orthorhombic Ti<sub>2</sub>NbVO<sub>8</sub> in Immm (-2.4% biaxial strain in (010), no Poisson relaxation) was studied in PBE+rVV10L, where its N(E) within ~0.4 eV of E<sub>F</sub> equals 0.351 states/eV per atom, its spin polarization around the Fermi energy equals 69.63 % and its largest atomic spin magnetic moment equals 1.423 μB.
Ba2Zr2Co3O8 in I4/mmm was studied in GGA-PBEsol, where its N(E) within ~0.4 eV of E<sub>F</sub> equals 0.593 states/eV per atom and its spin polarization around the Fermi energy equals -25.99 %.
trigonal Si<sub>3</sub>C<sub>2</sub>Ge in P3m1 was studied in LAK, where its N(E) within ~0.4 eV of E<sub>F</sub> equals 0.203 states/eV per atom.
Within optB88-vdW, monoclinic Nb<sub>6</sub>C<sub>5</sub> in C2/m (+4.5% biaxial strain in (010), no Poisson relaxation) is found to have a N(E) within ~0.4 eV of E<sub>F</sub> of 0.370 states/eV per atom.
hexagonal NaMo<sub>3</sub>O<sub>9</sub> in P6/mmm was studied in GGA-PBE, where its N(E) within ~0.4 eV of E<sub>F</sub> equals 0.155 states/eV per atom.
monoclinic TaWMoAsP<sub>2</sub> in Cm was studied in GGA-PBE, where its N(E) within ~0.4 eV of E<sub>F</sub> equals 0.411 states/eV per atom.
monoclinic Mo<sub>2</sub>SeTe<sub>3</sub> in Pm (+2% biaxial strain in (001), no Poisson relaxation) was studied in rev-vdW-DF2, where its N(E) within ~0.4 eV of E<sub>F</sub> equals 0.393 states/eV per atom, its energy difference ΔE with respect to the unstrained lattice equals 10.14 meV atom⁻¹ and its mean in-plane stress (negative in compression) equals 3.253 GPa.
Within PBE+D3(BJ), trigonal Zr<sub>3</sub>V<sub>2</sub>S<sub>2</sub>Se<sub>8</sub> in P3m1 is found to have a N(E) within ~0.4 eV of E<sub>F</sub> of 0.428 states/eV per atom, a spin polarization around the Fermi energy of 58.55 % and a largest atomic spin magnetic moment of 1.217 μB.
Within GGA-PBE, orthorhombic Li<sub>7</sub>Pb<sub>2</sub> in Cmmm is found to have a N(E) within ~0.4 eV of E<sub>F</sub> of 0.204 states/eV per atom, a Voigt–Reuss–Hill shear modulus of 20.13 GPa, a Young's modulus (Voigt–Reuss–Hill average) of 47.26 GPa, a polycrystalline Poisson's ratio ν (Hill average) of 0.174, a longitudinal sound speed in the polycrystalline material of 3.342 km/s and a speed of sound (shear waves, polycrystal) of 2.100 km/s.
Within LDA, monoclinic Re<sub>2</sub>WTiTe<sub>8</sub> in Pm (at a pressure of 1.5 GPa) is found to have a N(E) within ~0.4 eV of E<sub>F</sub> of 0.448 states/eV per atom.
trigonal Re<sub>4</sub>S<sub>3</sub>Se<sub>2</sub>Te<sub>3</sub> in P3m1 was studied in rSCAN, where its N(E) within ~0.4 eV of E<sub>F</sub> equals 0.732 states/eV per atom.
monoclinic HfNb<sub>3</sub>N<sub>4</sub> in C2/c was studied in r²SCAN, where its N(E) within ~0.4 eV of E<sub>F</sub> equals 0.293 states/eV per atom and its energy relative to the Imm2 ordering equals -7.269 meV atom⁻¹.
HfV5N6 in P-6m2 was studied in r²SCAN, where its N(E) within ~0.4 eV of E<sub>F</sub> equals 0.379 states/eV per atom.
Within GGA-PBEsol, monoclinic TaRuO<sub>4</sub> in P2<sub>1</sub>/c (+2.4% [001] uniaxial strain) (remark: doubtful) is found to have a N(E) within ~0.4 eV of E<sub>F</sub> of 0.540 states/eV per atom and a spin polarization around the Fermi energy of -26.17 %.
Within GGA-PBEsol, TaNbMo2Ni12 in Pmm2 (-2.25% biaxial strain in the (001) plane) is found to have a N(E) within ~0.4 eV of E<sub>F</sub> of 0.648 states/eV per atom.
Within GGA-PBE, monoclinic TiTa<sub>4</sub>NbC<sub>6</sub> in Cm (-3% [010] uniaxial strain) is found to have a N(E) within ~0.4 eV of E<sub>F</sub> of 0.315 states/eV per atom, an energy difference ΔE with respect to the unstrained lattice of 16.42 meV atom⁻¹ and a uniaxial stress (tension positive) of -15.86 GPa.